Compound	Space group	System	Method	Remark	Result
titanium(IV) carbide (TiC)	Fm-3m, #225	P interstitial defect (P_i), lowest-energy site, kick-out configuration with P on the C site, P coordinated by 1 C and 6 Ti, host C displaced from lattice sites, P from PH3 releasing H2	r2SCAN	not checked against measurements; the lowest interstitial has a host atom off its site, which may take a high barrier to reach; in the undisturbed crystal it would dissolve less, bind to vacancies more strongly and perhaps move faster	dissolution energy neglecting zero-point vibrations 4.22 eV; E_sol (with ZPE) 4.06 eV
germanium-I	-	Bi-C pair (BiGe–CGe), N↑ − N↓ equivalent to 0 μB at q = +1 and 1 μB at q = 0	HISS	from an extrapolated curve; such values missed their lab check	ΔE_rel at q = 0, initial geometry q = +1 0.29 eV; Huang–Rhys factor for lattice relaxation after the charge-state change +1 → 0, evaluated in charge state 0 21
zinc blende Zn0.67Mg0.33O with Si on 4.17% of the cation sites and compensating vacancies on 4.17% of the cation sites	-	stress-free, one quasi-random Zn28Mg16Si2O48 cell	LDA	not checked against measurements	a-axis length 4.495 angstrom
SiH3N(CH3)2 adsorbed on Si-terminated tetragonal MoSi2(112) precovered with 3.6 (Cp) per nm²	-	surface cell area 1.65 nm²	RPBE//rev-vdW-DF2	the same calculation in rev-vdW-DF2 missed its lab check on clean surfaces; the search may have missed a lower arrangement of the layer; the clean surface's cell may differ in width; it binds differently on the clean surface	change in adsorption energy relative to the clean surface (positive = weaker binding) 0.58 eV
low-density non-crystalline InGaZnO4 (mass density 4.75 g/cm³)	-	H atom (no metal; nearest O at 2.91 and 3.33 Å; H at 0.747 Å) at an O vacancy with two H 3.0 Å away (charge +1; as H2; the missing O was bonded to 1 Ga and 2 Zn; the metals nearest to the vacant site are Ga at 1.8 Å, Zn at 2.6 Å, Zn at 2.8 Å, In at 3.1 Å and Ga at 3.7 Å)	LAK on r2SCAN geometries	a learned potential made the glass; the structure isn't a minimum in HSE06; this form is never the stable one in HSE06	local s spin magnetization inside the PAW sphere 0.001 electrons
hydroxylated m-HfO2(-111) surface with terminal OH, bridging OH and H2O coverages of 2.3, 2.3 and 2.3 nm⁻²	-	Hf atom (bonded to 4 Cl, and to 2 O of the surface) of intact adsorbed HfCl4, areal coverage of 0.76 per square nanometer	PBEsol ΔSCF on r2SCAN+rVV10 geometries	its lab check passed, but had no case like this; a bond of the surface opens; less sure for a transition metal in a compound	ΔBE(Hf 4f7/2) vs. the substrate peak 1.02 eV
α-cristobalite SiO2(101) with 4.9 single silanols per nm²	-	C atom (in C7H10HfN; bonded to H, 2 C and Hf; one of 5 alike) of the adsorbed product of the step O-Hf(C5H5)(NMe2)2* → O-Hf(C5H5)(NMeCH2)* + HNMe2 (earlier: HfCp(NMe2)3 binds at O-H and loses NMe2 as HNMe2), coverage 0.61 per nm²	HSE06 ΔSCF on r2SCAN+rVV10 geometries	not checked against measurements; the product may have lower forms	C 1s core-level shift (CLS) referenced to the C atom with H, 2 C and Hf neighbors in an isolated HfCp(NMe2)3 molecule -0.06 eV
gas-phase dissociative electron attachment e⁻ + InMe2(iPr-amd) → InMe2⁻ + iPr-amd	-	iPr-amd: N,N'-diisopropylacetamidinato	PBE0-D3(BJ)//ωB97X-D3(BJ)	not checked against measurements	thermochemical threshold Eth(0 K) 2.45 eV
Si2H6(ads) → SiH3SiH2(ads) + H(ads) on Mo(321) at a Cl precoverage of 7.2 nm⁻²	-	surface cell area 1.11 nm²	harmonic transition-state theory on optB88-vdW//rev-vdW-DF2	the same calculation in rev-vdW-DF2 missed its lab check on clean surfaces' barriers; the layer rearranges into a higher form than its reference, and a lower one may exist	log₁₀ of the reaction probability per gas-surface collision at 300 °C, without blocking by the layer -0.2
initially clean rutile GeO2(110) with 3.7 adsorbed HBr molecules per nm²	-	reaction HBr(g) → HBr(surface, split or whole), 1.07 nm² surface cell	r2SCAN+rVV10	not checked against measurements; sensitive to the slab's thickness	mean reaction energy between zero coverage and this coverage -1.67 eV; coverage-averaged reaction energy, 2.8 nm⁻² → this coverage -1.05 eV
out-diffusion of H at the ε-TaN(10-11) surface terminated by N	-	from the preferred subsurface site in the top 2.15 Å to the preferred adsorption site, at 1.2 H atoms per nm²	r2SCAN+rVV10 on rescaled rev-vdW-DF2 geometries	not checked against measurements	overall energy barrier without zero-point correction 0.04 eV
cassiterite (tin(IV) oxide)	-	substitutional La on the Sn site (LaSn), q = -1, defect density 1×10²⁰ cm⁻³, without phonon-carrier scattering, orientational average	r2SCAN + T-matrix and Boltzmann transport	this method missed its lab check on dopants that give free carriers; the defect's scattering is probably a little low	kL (T = 200 K) 42.4 W/mK; kL (T = 400 K) 23.5 W/mK; kL (T = 600 K) 16.4 W/mK
wurtzite aluminium nitride	P6_3mc, #186	substitutional O on the N site (ON), N↑ − N↓ equivalent to 0 μB at q = +1 and 1 μB at q = 0	r2SCAN	one charge is never the lowest (negative U); such energies were too low in their lab check	vertical photoionisation energy for electron release from charge state 0 1.80 eV; Eem^vert (h⁺ capture, initial q = 0) 3.11 eV
reaction Rh(EtCp)(cod)* → Rh(cyclo[CCH2CH2CHCHCH2CH2CH])(EtCp)* + H* on Rh(211) precovered with 11.2 H per nm²	-	1.78 nm² cell, cod: 1,5-cyclooctadiene	harmonic transition-state theory on RPBE//rev-vdW-DF2	the barrier may be too high, as the path starts above the reactants' lowest state; may be too fast, as any rise to the separated fragments isn't counted	log₁₀ of the reaction probability per gas-surface collision at 300 °C, without blocking by the layer -25.9
sapphire (aluminum(III) oxide)	-	Si-Zr pair (SiAl–ZrAl), charge +1, spin 1/2, about C1 symmetry, nucleus: O with 3 Al at 1.84 to 1.93 Å and 1 Zr at 2.09 Å, 2.09 Å from the atom with the most spin	HSE06	this charge is never the stable one	¹⁷O A_iso -1.45 MHz; ¹⁷O dipolar hyperfine coupling T (A∥ = a_iso + 2T) -4.71 MHz; ¹⁷O NQCC -2.65 MHz; asymmetry of the EFG tensor 0.80; site spin magnetisation (Voronoi-cell integration) 0.055 electrons; p-projected spin magnetization within the atom's PAW sphere 0.011 electrons
a-In–Ga–Zn–O with cation ratio In:Ga:Zn = 1:1:2	-	random atom, defect-free	HSE06 ΔSCF on r2SCAN geometries	not checked against measurements; a learned potential made the glass	mean In 3d core-level binding-energy shift over 16 sites (relative to the In mean in the defect-free film) -0.12 eV; In 3d core-level shift (CLS) from the mean In 3d BE of the defect-free film, minimum across 16 sites -0.62 eV; In 3d core-level binding energy shift relative to the In average in the defect-free film (maximum over 16 sites) 0.27 eV; In 3d ΔBE spread (1σ over 16 sites) 0.24 eV; In 3d core-level shift (CLS) averaged over the 5 sites with 5 O as bonded neighbours and referenced to the mean In binding energy in the defect-free film 0.06 eV; In 3d core-level shift (CLS) averaged over the 11 sites with 6 O as bonded neighbours and referenced to the mean In binding energy in the defect-free film -0.20 eV